DFT results

According to PBEsol ΔSCF on r2SCAN+rVV10 geometries, a Br atom (in Br2HOSn; bonded to Sn; one of 2 alike) of the adsorbed product of the step O-SnBr3* + H2O → O-SnBr2(OH)* + HBr (earlier: SnBr4 binds at O-H and loses Br as HBr) on amorphous InGaZnO4 with 6.9 OH per nm² (coverage 0.86 per nm²) (remark: its lab check passed, but had no case like this; one small patch, and a learned potential made the glass; the surface is metastable, as it has a lower form; the product may have lower forms) has a core-level Br 3d5/2 binding energy (from the vacuum level of the adsorbate-free surface, calibrated to one measured line) of 73.76 eV.

At the RPBE ΔSCF on r2SCAN+rVV10 geometries level, a Br atom (in Br3Ti; bonded to Ti) of reacted TiBr4 (split into Br3Ti (on Ir and O) and Br (on Ir)) on (2×2) phase of fcc-site O on Ir(111) at 1/4 ML coverage (coverage 0.98 per nm²) (remark: its lab check passed, but had no case like this; other products may be lower) shows a core-level Br 3d5/2 binding energy (from the Fermi level, calibrated to one measured line) of 68.09 eV.